Calculated properties

formula & case & functional & remark & net GPC (W, 300 °C) [atoms/nm²] & net GPC (W, 400 °C) [atoms/nm²] \\
\hline
thermal ALD of W on W(110) from WBr5, then HCOOH & doses: 10 Pa for 2 s then 100 Pa for 10 s, with 5 s purges & a mean-field microkinetic model on optB88-vdW//rev-vdW-DF2 (worse than guessing on published processes) & this model missed its lab check; saturation is unsure, as dense layers rebuild the surface; no growth of W, with solid W17O47 favoured; that may be false, as this functional puts deposition too far uphill & 0.00 & 0.00 \\